Computed values

Task: estimate the r2SCAN result for Co on Ga's site in GaAl7N8 (Cm) (an ordered alloy) (remark: this charge state isn't settled).
Answer: dNN(Co–N) at q = +1 1.90 Å and magnitude of the Co displacement from its lattice site for defect charge +1 0.01 Å